DFT results

Within r²SCAN+rVV10, against HSE06's band edges, nitrogen incorporated on the sulfur sublattice in alpha-GeS is found to have a N acceptor ionization energy of 0.24 eV and a trap depth of the deepest defect level, relative to the nearest band edge of 0.24 eV.